Calculations on RuO4 (C2/c) (+0.75% biaxial strain in the (100) plane) with PET-MAD-S 1.6+D3(BJ) (machine-learned potential) yield a volume per atom of 15.3 Å3/atom.